Calculated properties

- MnZnSn (space group P4/nmm): SevenNet-0 (machine-learned potential) (remark: not the ground state) C44 23.37 GPa, Poisson's ratio from the Hill-averaged bulk and shear moduli 0.305, longitudinal wave velocity of the polycrystalline aggregate 3.611 km s⁻¹, transverse elastic wave velocity in the polycrystal 1.912 km s⁻¹, elastic-constant Debye temperature TD 242.1 K
- Zn2AgCa2 (space group #71): PBEsol room-temperature resistivity 15.3 micro-ohm cm
- MoSc2B6 (space group #191): PET-OMAD-S (machine-learned potential) C44 211.6 GPa, Poisson's ratio from the Hill-averaged bulk and shear moduli 0.139, longitudinal wave velocity of the polycrystalline aggregate 9.746 km s⁻¹, transverse elastic wave velocity in the polycrystal 6.311 km s⁻¹, elastic-constant Debye temperature TD 985.2 K
- SnPb3S4 (space group #12): PET-MAD-S 1.6 (machine-learned potential) mean atomic volume 26.3 A^3/atom